DFT results

1. W (110), bare, tris(acetylacetonato)ruthenium adsorbed, lateral cell area: 1.48 nm²: r2SCAN+rVV10 (remark: crowded by its periodic images; the adsorbed molecule has a nearly broken bond) shortest distance from the molecule's O to the surface's W 1.99 Å, shortest distance from the molecule's Ru to the surface's W 2.65 Å, shortest distance from the molecule's C to the surface's W 2.25 Å, maximum fractional increase in the molecule's Ru-O bond length upon adsorption 110 %, net molecular charge in the adsorbed state (Bader partitioning) -3.24 e